Crystal & Symmetry & Case & Theory & Result \\
\hline
tetragonal FePdSb & P4/nmm & uudd state & r²SCAN & theoretical band gap 0.0 eV \\
monoclinic Ti2Nb4Ni9 & Cm & - & HSE12s & theoretical band gap 0.0 eV \\
monoclinic Ti6C3N2 & C2/m & -3% biaxial strain parallel to (010), zero out-of-plane strain & GFN1-xTB (tight binding) & energy relative to the unstrained cell 32.11 meV/atom; mean in-plane stress, positive in tension -18.56 GPa \\
Sc4SiTe3 & Pm-3m & - & r²SCAN & density of states within about 0.2 eV of the Fermi level 0.469 states/eV per atom; shear modulus (Hill average) 43.06 GPa; Young's modulus (Hill average) 107.8 GPa; elastic constant C11 172.7 GPa; elastic constant C12 22.32 GPa; elastic constant C44 29.12 GPa \\